DFT results

Rh4Cu15Au [P4/mmm] was studied in r²SCAN, where its interband ε2 (3 eV) equals 11 and its interband ε2 (5 eV) equals 5.6.